DFT results

Formula, Space group, Functional, Vibrational free energy at 50 K [meV atom⁻¹], Vibrational free energy at 100 K [meV atom⁻¹], Vibrational free energy at 200 K [meV atom⁻¹], Vibrational free energy at 298 K [meV atom⁻¹], Vibrational free energy at 600 K [meV atom⁻¹], Vibrational free energy at 1000 K [meV atom⁻¹]
Ti3B4, Immm, r2SCAN, 89, 89, 86, 77, 18, -112
half-Heusler RuZrSb, -, r2SCAN, 25, 21, -1, -34, -179, -431
cubic FeV3, Pm-3n, r2SCAN, 42, 41, 29, 8, -99, -298
orthorhombic AuLaO2, Immm, r2SCAN, 46, 42, 25, -1, -120, -336
Zr2CS MAX phase, P63/mmc, r2SCAN, 56, 55, 46, 28, -64, -243
Hf2Ag, I4/mmm, r2SCAN, 20, 14, -13, -51, -213, -487
orthorhombic SnIn2TeO8, Cmmm, r2SCAN, 69, 68, 59, 43, -41, -207
tetragonal EuClF, P4/nmm, r2SCAN, 31, 27, 8, -22, -156, -394
tetragonal GaSr2BaO4F, I4/mcm, r2SCAN, 48, 46, 33, 10, -99, -301
orthorhombic SnScAgS4, Imma, r2SCAN, 36, 32, 14, -14, -141, -369
tetragonal NH8F5, I41/a, r²SCAN+rVV10, 201, 199, 190, 176, 108, -21
trigonal MnSrSeO6, P312, r²SCAN+U, 76, 75, 68, 54, -22, -178
tetragonal Cu2AgSbS4, I-42m, r2SCAN, 31, 26, 5, -27, -168, -414
Ba6As3O, Cmc21, r²SCAN+rVV10, 18, 10, -22, -64, -240, -532
cubic NiFe2Si, F-43m, r2SCAN, 45, 43, 33, 12, -91, -286
monoclinic PaYS4, C2/m, r²SCAN+rVV10, 36, 32, 15, -13, -139, -366